When a Gd_Hf center in ordered Hf0.5Zr0.5O2 (P21, no. 4) (an ordered alloy) is calculated with DD-RSH-CAM, the nearest-neighbour Gd–O distance, charge state +1 is 2.16 Å, the displacement of Gd from the lattice site in charge state +1 is 0.13 Å, the nearest-neighbour Gd–O distance, charge state -1 is 2.19 Å and the displacement of Gd from the lattice site in charge state -1 is 0.07 Å. We ran DFT-r2SCAN on Gd on Ba's site in rhombohedral BaTiO3 (R3m) (remark: this charge state isn't settled) and found that its nearest-neighbour Gd–O distance, charge state 0 is 2.34 Å and its displacement of Gd from the lattice site in charge state 0 is 0.40 Å.